crystal	system	method	remark	result
β-Si$_{3}$N$_{4}$(0001) surface terminated with 6.0 NH$_{2}$ and 6.0 NH per nm²	band of the N-H stretch of NH bonded to two Si (one mode per cell) at the reacting site after the step N-H* + HfBr4 → N-HfBr3* + HBr, 1.5 nm² supercell	PBEsol	not checked against measurements; the product may have lower forms; rough, from few k-points	IR intensity per cell summed over both in-plane directions 16 km/mol
α-cristobalite SiO2(101) with 4.9 single silanols per nm²	band of the free O-H stretch of hydrogen-bonded OH2 bonded to Mg (one mode per cell) at the reacting site before the step Mg-O-H* + Hf(NMe2)4 → Mg-O-Hf(NMe2)3* + HNMe2 (earlier: MgCp2 binds at O-H and loses Cp as CpH, then H2O replaces the grafted group's Cp with OH, releasing CpH), 1.6 nm² cell	PBEsol	not checked against measurements; other bonds also changed, which the equation doesn't show	IR intensity per cell with the field normal to the surface 36 km/mol
otherwise H-terminated Si(001)-2×1	band of the bend of GeH bonded to three Si (2 modes per cell) at the reacting site before the step Br* + H* → HBr(g) (at neighbouring atoms of two dimers in one row (Ge-Br and Ge-H)), 2.4 nm² supercell	PBEsol	not checked against measurements; rough, from few k-points	IR intensity per cell summed over both in-plane directions 550 km/mol